Simulation summary

low-cristobalite SiO2(101) (single-silanol coverage: 4.9 nm⁻²), band of the torsion of OH bonded to B (mixed with the skeletal bend at B bonded to three O; the lower in wavenumber of 2 such; 2 modes per cell) at the reacting site before the step B-O-H* + Hf(NMe2)4 → B-O-Hf(NMe2)3* + HNMe2 (earlier: BCl3 binds at O-H and loses Cl as HCl, then H2O replaces the grafted group's Cl with OH, releasing HCl (twice)), 1.6 nm² cell / r²SCAN+rVV10 (remark: not checked against measurements; less sure, as it couples to atoms that were held) / IR intensity per cell from the dynamic dipole normal to the surface: 92 km/mol